Q: What does PBEsol on r2SCAN+rVV10 geometries give for a ferroelectric o-phase (Pca21) HfO2 (111) layer between two grounded Ru (0001) contacts (6 cation planes thick, hcp Ru strained to fit the film, abrupt single-domain model, polarization counted from cubic fluorite, polarized from bottom to top, with one O vacancy just under cation plane 6 from the bottom (by its place in the cubic fluorite), on a site that is threefold in the bulk, one per 45 Å², neutral cell) (remark: not checked against measurements)?
A: The uncorrected energy cost of creating a vacancy, taking O2 at 0 K as the reference state is 4.82 eV.

Task: estimate the PBEsol on r2SCAN+rVV10 geometries result for a wurtzite AlN(0001) thin-film capacitor with its top and bottom W(110) electrodes shorted together (8 cation planes thick, bcc W strained to fit the film, abrupt single-domain model, polarized from bottom to top, with one N vacancy in the layer of cation plane 3 from the bottom, one per 42 Å², neutral cell) (remark: not checked against measurements).
Answer: uncorrected energy cost of creating a vacancy, taking N2 at 0 K as the reference state 5.33 eV

Q: What does RPBE on r2SCAN+rVV10 geometries give for a shorted capacitor of polar (Pca21) Hf0.5Zr0.5O2 (001) between CoAl(110) electrodes (8 cation planes thick, ordered alloy, CsCl-type CoAl strained to fit the film, abrupt single-domain model, polarization counted from cubic fluorite, polarized from bottom to top, with one O vacancy in the outermost layer at the top interface, one per 79 Å², neutral cell) (remark: not checked against measurements; the electrode is strained by up to 6.9%; the defect may be spread over several sites)?
A: The uncorrected energy cost of creating a vacancy, taking O2 at 0 K as the reference state is 3.64 eV.

Q: What does r2SCAN+rVV10 give for a shorted capacitor of polar (Pca21) ZrO2 (111) between Ru(0001) electrodes (6 cation planes thick, hcp Ru strained to fit the film, abrupt single-domain model, polarization counted from cubic fluorite, polarized from bottom to top, with one O vacancy just under cation plane 6 from the bottom (by its place in the cubic fluorite), on a site that is fourfold in the bulk, one per 46 Å², neutral cell) (remark: not checked against measurements; includes a slide or shear of the stack; includes the electrode's rearranging)?
A: The uncorrected energy cost of creating a vacancy, taking O2 at 0 K as the reference state is 5.57 eV.

Q: What does LDA on r2SCAN+rVV10 geometries give for a wurtzite AlN(0001) thin film sandwiched between RuAl(110) electrodes under short-circuit conditions (8 cation planes thick, CsCl-type RuAl strained to fit the film, abrupt single-domain model, polarized from bottom to top, with one N vacancy in the outermost layer at the top interface, one per 83 Å², neutral cell) (remark: not checked against measurements; the electrode is strained by up to 6.2%; an electrode reconstructed)?
A: The uncorrected energy cost of creating a vacancy, taking N2 at 0 K as the reference state is 3.19 eV.

Q: What does LDA on r2SCAN+rVV10 geometries give for a shorted capacitor of polar (Pca21) Hf0.5Zr0.5O2 (111) between Rh(111) electrodes (6 cation planes thick, ordered alloy, fcc Rh strained to fit the film, abrupt single-domain model, polarization counted from cubic fluorite, polarized from bottom to top, with one O vacancy just under cation plane 3 from the bottom (by its place in the cubic fluorite), on a site that is threefold in the bulk, one per 45 Å², neutral cell) (remark: not checked against measurements; includes a local reversal of the film's polarization; the defect may be spread over several sites; includes a change in the film far from the defect; includes a slide or shear of the stack; includes the electrode's rearranging)?
A: The uncorrected energy cost of creating a vacancy, taking O2 at 0 K as the reference state is 4.75 eV.